KAg2LaCl6 [R3] by r2SCAN+rVV10 -> average atomic basin volume of potassium from Bader analysis 21.0 Å³, average atomic basin volume of silver from Bader analysis 19.6 Å³, average atomic basin volume of lanthanum from Bader analysis 21.3 Å³, average atomic basin volume of chlorine from Bader analysis 31.9 Å³
YHF10B2 [P2_1/m] by r2SCAN -> average atomic basin volume of yttrium from Bader analysis 11.7 Å³, average atomic basin volume of boron from Bader analysis 1.0 Å³, average atomic basin volume of hydrogen from Bader analysis 0.9 Å³, average atomic basin volume of fluorine from Bader analysis 14.1 Å³
AgCuF3 [P-1] by r2SCAN -> average atomic basin volume of silver from Bader analysis 18.0 Å³, average atomic basin volume of copper from Bader analysis 8.7 Å³, average atomic basin volume of fluorine from Bader analysis 11.8 Å³
Ni2Fe3NbP6O24 [R3] by r2SCAN+U -> average atomic basin volume of nickel from Bader analysis 10.4 Å³, average atomic basin volume of iron from Bader analysis 7.5 Å³, average atomic basin volume of niobium from Bader analysis 8.9 Å³, average atomic basin volume of phosphorus from Bader analysis 2.8 Å³, average atomic basin volume of oxygen from Bader analysis 15.1 Å³
VZrCuS4 [Imma] by r2SCAN -> average atomic basin volume of copper from Bader analysis 13.7 Å³, average atomic basin volume of zirconium from Bader analysis 12.3 Å³, average atomic basin volume of vanadium from Bader analysis 9.9 Å³, average atomic basin volume of sulfur from Bader analysis 24.0 Å³
ScMgZn2 [P63/mmc] by r2SCAN -> average atomic basin volume of scandium from Bader analysis 13.0 Å³, average atomic basin volume of magnesium from Bader analysis 7.1 Å³, average atomic basin volume of zinc from Bader analysis 26.0 Å³
Cr4SnGeN2 [P-6m2] by r2SCAN -> average atomic basin volume of chromium from Bader analysis 9.8 Å³, average atomic basin volume of tin from Bader analysis 22.3 Å³, average atomic basin volume of germanium from Bader analysis 19.2 Å³, average atomic basin volume of nitrogen from Bader analysis 10.3 Å³
TeS [P212121] by r2SCAN+rVV10 -> average atomic basin volume of tellurium from Bader analysis 34.3 Å³, average atomic basin volume of sulfur from Bader analysis 30.1 Å³